Calculated properties

We ran GGA-PBEsol on HgZn2SeTe2 (P3m1) (+4.5% biaxial strain in the (10-10) plane) and found that its lowest zone-center optical phonon frequency (negative if imaginary) is 29.63 cm-1.